Computed values

PET-OMAD-S (machine-learned potential) run on AgCo2Al3 (P4/mmm, no. 123) finished: bulk modulus = 141 GPa
PET-OMat-S (machine-learned potential) run on Sc3TlIn2Te6 (C2/m, no. 12) finished: bulk modulus = 32 GPa
PBEsol run on In3Ga3PAs5 (Pmm2, no. 25) finished: bulk modulus = 63 GPa
PBEsol run on LaPtNiSn (R3m, no. 160) finished: bulk modulus = 94 GPa
PET-OMat-S (machine-learned potential) run on TaAuPtNi (I-4m2) finished: bulk modulus = 220 GPa
LDA run on CuAg (P-6m2, no. 187) finished: bulk modulus = 154 GPa
PET-MAD-S 1.6 (machine-learned potential) run on KHCl2 (I4/mcm, no. 140) finished: bulk modulus = 17 GPa
PBEsol run on ordered Cs0.75Li0.25Br (Pm-3m, no. 221) finished: bulk modulus = 14 GPa
MACE-MPA-0 (machine-learned potential) run on K2SeO4 (I4/mmm) finished: bulk modulus = 35 GPa
PET-MAD-S 1.6 (machine-learned potential) run on Ag4In (C2/m, no. 12) (remark: doubtful) finished: bulk modulus = 77 GPa
PBEsol run on ordered Co5Si0.5Ge0.5 (Imm2, no. 44) (remark: doubtful: it relaxed to a cell whose proportions differ from the given one's by over 8%) finished: bulk modulus = 227 GPa
PET-MAD-S 1.6 (machine-learned potential) run on ScInSnAl (Pmmm, no. 47) finished: bulk modulus = 70 GPa
PET-OMAD-S (machine-learned potential) run on Na2PH (I4mm, no. 107) finished: bulk modulus = 23 GPa
HISS run on NaBHfO4 (I-4, no. 82) finished: bulk modulus = 59 GPa
PBEsol run on Ra2YSbO6 (Fm-3m, no. 225) finished: bulk modulus = 138 GPa
LDA run on Hg2Zn2SeTe3 (P-4m2, no. 115) finished: bulk modulus = 54 GPa
PBEsol run on Ti4Zn (I4/mmm, no. 139) finished: bulk modulus = 116 GPa
rVV10 run on ordered InSe2.5S0.5 (P1, no. 1) finished: bulk modulus = 24 GPa
PBEsol+D3(BJ) run on MgLaCuP2 (P3m1) finished: bulk modulus = 91 GPa
PET-OMat-S (machine-learned potential) run on CaAlSi (P4/nmm, no. 129) finished: bulk modulus = 47 GPa
r2SCAN run on MnP-type iridium monosilicide (Pnma, no. 62) finished: bulk modulus = 231 GPa
PET-OMat-S (machine-learned potential) run on Co2SnGe2 (P-3m1) finished: bulk modulus = 114 GPa
SevenNet-l3i5 (machine-learned potential) run on ScCuIn (F-43m) finished: bulk modulus = 64 GPa
optB88-vdW run on BaHN (I4mm, no. 107) finished: bulk modulus = 49 GPa
PET-OMAD-S (machine-learned potential) run on ordered SiSe1.5S0.5 (C2, no. 5) finished: bulk modulus = 22 GPa
vdW-DF3-opt1 run on ordered SrTe0.75S0.25 (Pm-3m, no. 221) finished: bulk modulus = 40 GPa
PET-OMat-S (machine-learned potential) run on Cu3GeN (Pm-3m, no. 221) finished: bulk modulus = 124 GPa
PBEsol run on NaMg2InSe3S (Cm) finished: bulk modulus = 40 GPa
PBEsol run on LaCu2Pt3 (Cmmm, no. 65) finished: bulk modulus = 166 GPa
r2SCAN run on Na2LiH3I2ClBr3 (P1, no. 1) finished: bulk modulus = 6 GPa
PET-OMAD-S (machine-learned potential) run on Ta8Zr3Nb (C2/m) finished: bulk modulus = 135 GPa
PET-MAD-S 1.6 (machine-learned potential) run on K2BaSrI6 (R3, no. 146) finished: bulk modulus = 13 GPa